Simulation summary

- tetragonal Fe7Ge (#139): r²SCAN product of resistivity and electron mean free path along the least favourable axis 15.7 ×10⁻¹⁶ Ω m², degree of transport spin polarisation 68 %
- orthorhombic RhSc2Si (#38): r²SCAN nearest-neighbour Rh–Si distance 2.57 Å, nearest-neighbour Sc–Rh distance 2.79 Å, nearest-neighbour Sc–Si distance 2.79 Å
- monoclinic GdRbCl4 (#13): r2SCAN+rVV10 nearest-neighbour Gd–Cl distance 2.56 Å, nearest-neighbour Rb–Cl distance 3.19 Å
- orthorhombic Ru6ZrSc5 (#71): r²SCAN ⟨V_Bader⟩(Sc) 10.0 Å³, ⟨V_Bader⟩(Zr) 13.0 Å³, ⟨V_Bader⟩(Ru) 22.4 Å³
- SrS4O13 (C2/c): r²SCAN nearest-neighbour S–O distance 1.42 Å, nearest-neighbour Sr–O distance 2.55 Å
- YAu3Al2 (Cmmm): r²SCAN (remark: metallic, and in good metals electrons carry most of the heat) ratio of bulk to shear moduli (K/G) 2.32, longitudinal sound velocity v_L 4.25 km/s, S-wave velocity V_S 2.23 km/s, v_m 2.49 km/s, Debye temperature θ_D 279 K, κ_min 0.69 W/mK
- rhombohedral SnAu4Mg2Y (#166): r²SCAN unscreened Drude plasma frequency ħω_p 5.57 eV, lowest plasmon energy ħω_pl 11.73 eV, negative of the ratio of the real to the imaginary part of the permittivity at 633 nm 0.39, solar absorptance α_s (opaque) 31 %, light transmittance τ_v of a 10 nm layer 20 %, hyperbolic spectral bandwidth Δ(ħω) 0.00 eV
- monoclinic MoNb8Ti2 (#12): r²SCAN DOS(E_F) 1.23 per eV per atom
- cubic CuRhNiFe (#216): r²SCAN iron 3d occupation number per atom 6.5, E_F-referenced center of mass of the occupied Fe 3d partial DOS -3.40 eV, nickel 3d occupation number per atom 8.8, E_F-referenced center of mass of the occupied Ni 3d partial DOS -1.99 eV, rhodium 4d occupation number per atom 8.5, E_F-referenced center of mass of the occupied Rh 4d partial DOS -2.74 eV
- rhombohedral Ra2RbAtO6 (#148): r2SCAN with spin–orbit coupling SOC-induced valence-band spin splitting 0.00 meV, valence-band linear Rashba/Dresselhaus spin-splitting coefficient 0.00 eV Å, CB spin splitting 0.00 meV, conduction band spin splitting parameter α_c 0.00 eV Å
- monoclinic PtCs2H4F10 (#14): r²SCAN nearest-neighbour H–F distance 0.96 Å, nearest-neighbour Pt–F distance 1.94 Å, nearest-neighbour Cs–F distance 3.09 Å
- monoclinic La5BaSe6 (#12): r2SCAN+rVV10 L* 56, a* coordinate in CIELAB color space -9, CIE 1976 b* coordinate 32, CIELAB chroma C* 34
- monoclinic PtNa3F7 (#8): r²SCAN electron effective mass 5.10 m_0
- Ti3Co2Sn3 (P-62m): r²SCAN magnetic moment per atom 0.00 μB/atom
- orthorhombic Pu2NiCsS4 (#63): r²SCAN Drude plasma energy ħΩ_p 0.99 eV, √⟨v_F²⟩ 1.63 ×10⁵ m/s, λ × ρ_0 87.2 ×10⁻¹⁶ Ω m², ħω_p,min 0.56 eV, largest principal value of ω_p 1.22 eV, ρ × λ (best axis) 55.2 ×10⁻¹⁶ Ω m²
- cubic CrNb (#221): r²SCAN logarithmic derivative of the magnetic moment with respect to volume 3.74, bulk modulus B 177 GPa